Computed values

| formula | system | theory | remark | A$_{iso}$(²⁹Si) [MHz] | anisotropic ²⁹Si hyperfine constant b (A∥ = a + 2b) [MHz] |
|---|---|---|---|---|---|
| 4H-silicon carbide | Re on the Si site, 4H polytype, charge +1, spin 1, on the quasi-cubic site of Si, about C3v symmetry, nucleus: Si with 4 C at 1.88 to 1.90 Å, 3.16 Å from the atom with the most spin, mean of 9 alike | HSE06 | the isotropic part lacks core polarization | -24.4 | -2.18 |